Simulation summary

| Compound | Space group | System | Method | Remark | Mg 2p binding-energy shift from the defect-free crystal in the initial-state approximation (average of 2 atoms 1.5 Å from the defect center) [eV] | Mg 2p binding-energy shift from the defect-free crystal in the initial-state approximation (average of 4 atoms 2.6 Å from the defect center) [eV] | Mg 2p binding-energy shift from the defect-free crystal in the initial-state approximation (average of 4 atoms 3.3 Å from the defect center) [eV] |
|---|---|---|---|---|---|---|---|
| MgO | No. 225 | oxygen divacancy (V_O–V_O), in the q = 0 charge state | r2SCAN | such values missed their lab check, which had only other elements; the frozen core may make Mg's shifts 10 to 20% too large | -0.05 | 0.03 | 0.00 |